Calculated properties

Crystal	Case	Method	Remark	Result
bare TiN(100)	reaction [C6H6N]* + ZnEt2 → Et* + [C6H6N]ZnEt (ZnEt2 = diethylzinc) at a full inhibitor layer of aniline (bound by aniline → C6H6N* + ½ H2; 4.5 per nm²), 1.78 nm² cell, gas at 10 Pa	transition-state theory on r2SCAN+rVV10	not checked against measurements; from a constrained structure, not a true saddle; with estimated vibrations	log₁₀ of the net reaction rate per surface site (s⁻¹) at 150 °C, side reactions ignored -17.2; log₁₀ of the net reaction rate per surface site (s⁻¹) at 250 °C, side reactions ignored -13.7; log₁₀ of the net reaction rate per surface site (s⁻¹) at 350 °C, side reactions ignored -11.4
bare amorphous HfO2	MoO2Cl2 adsorbed on a full inhibitor layer of aniline (bound by aniline → C6H6N* + H*; 1.7 per nm²), 1.19 nm² cell, gas at 10 Pa	transition-state theory on optB88-vdW//r2SCAN+rVV10	not checked against measurements; one patch of a glass that a learned potential made; with estimated vibrations	base-10 logarithm of the equilibrium fractional coverage of the intact adsorbate at 400 °C, without reactions -2.6
clean (111) facet of Cu	reaction Ta(NtBu)(NMe2)3 → Ta(NtBu)(NMe2)2* + NMe2* (Ta(NtBu)(NMe2)3 = (tert-butylimido)tris(dimethylamido)tantalum), 1.48 nm² cell, gas at 10 Pa	transition-state theory on optB88-vdW//r2SCAN+rVV10	r2SCAN+rVV10 missed its lab check on sticking probabilities; the product can fall back, so it assumes a further step that takes 1 s	log₁₀ of the net reaction rate per surface site (s⁻¹) at 150 °C, side reactions ignored 1.6; log₁₀ of the net reaction rate per surface site (s⁻¹) at 250 °C, side reactions ignored -1.7; log₁₀ of the net reaction rate per surface site (s⁻¹) at 350 °C, side reactions ignored -3.9; log₁₀ of the net reaction rate per surface site (s⁻¹) at 450 °C, side reactions ignored -5.6
amorphous SiO₂ with 4.1×10¹⁴ OH/cm²	reaction O-[C3H9Si]* + Y(MeCp)3 → O-Y(MeCp)2* + [C3H9Si]MeCp (Y(MeCp)3 = tris(methylcyclopentadienyl)yttrium) at a full inhibitor layer of (dimethylamino)trimethylsilane (bound by SiMe3(NMe2) + H* → SiC3H9* + C2H7N; 2.8 per nm²), less one molecule per cell,, 1.45 nm² cell, gas at 10 Pa	transition-state theory on optB88-vdW//r2SCAN+rVV10	not checked against measurements; a higher saddle may lie on the way; from a constrained structure, not a true saddle; one patch of a glass that a learned potential made; the slab has a lower form; with estimated vibrations	log10 of the rate constant from the adsorbed state in s⁻¹ at 250 °C -21.1
clean (0001) facet of Ru	reaction Ru(EtCp)2 → C14H17Ru* + H* (by C-H scission; Ru(EtCp)2 = bis(ethylcyclopentadienyl)ruthenium) at a full inhibitor layer of benzenethiol (bound by PhSH → C6H5S* + ½ H2; 1.9 per nm²), less one molecule per cell,, 1.57 nm² cell, gas at 10 Pa	transition-state theory on r2SCAN+rVV10	not checked against measurements; an unconfirmed saddle; assumes that the H is carried off; the inhibitors move aside, over an unknown barrier; with estimated vibrations	log₁₀ of the net reaction rate per surface site (s⁻¹) at 150 °C, side reactions ignored 4.1; log₁₀ of the net reaction rate per surface site (s⁻¹) at 250 °C, side reactions ignored 4.1; log₁₀ of the net reaction rate per surface site (s⁻¹) at 350 °C, side reactions ignored 4.1
clean (110) facet of W	reaction [C4H9O3P]H* + MoF6 → [C4H9O3P]MoF5* + HF at a full inhibitor layer of butylphosphonic acid (bound by BuPO3H2 → PC4H10O3* + ½ H2; 5.4 per nm²), less one molecule per cell,, 1.48 nm² cell, gas at 10 Pa	transition-state theory on rev-vdW-DF2//r2SCAN+rVV10	not checked against measurements; a higher saddle may lie on the way; an unconfirmed saddle; the reference layer relaxed to a lower form; with estimated vibrations	log₁₀ of the net reaction rate per surface site (s⁻¹) at 250 °C, side reactions ignored 3.9; log₁₀ of the net reaction rate per surface site (s⁻¹) at 400 °C, side reactions ignored 4.1; log₁₀ of the net reaction rate per surface site (s⁻¹) at 550 °C, side reactions ignored 4.1